Crystal & Symmetry & Theory & Volume [Å³ per atom] \\
\hline
WCuAl$_{4}$ & I4/mmm & EAM (force field) & 20.6 \\